Q: What does DFT-r2SCAN give for beryllium magnesium tin arsenide (BeMgSn2As4) [I-4] (remark: doubtful)?
A: The mean lattice thermal conductivity at 300 K is 15.54 W/(m K), the lattice thermal conductivity across the c axis at 300 K is 15.77 W/(m K), the lattice thermal conductivity along the c axis at 300 K is 15.08 W/(m K) and the mean lattice thermal conductivity at 300 K with a single isotope of each element is 16.17 W/(m K).

Task: estimate the MACE-MPA-0 (machine-learned potential) result for Mg2HfO4 [Imma].
Answer: volume 12.0 Å³ per atom